{"compound": "rutile GeO₂", "space_group": "P4₂/mnm, No. 136", "system": "cadmium at the germanium position (Cd_Ge), charge -1, spin 1/2, about D2h symmetry, nucleus: Ge with 6 O at 1.83 to 1.93 Å, 2.92 Å from the atom with the most spin, mean of 2 alike", "method": "DD-PBE0 on HSE06 geometries", "CQ(⁷³Ge) [MHz]": -29.2, "integrated spin magnetization in the atom's Voronoi volume [electrons]": -0.003}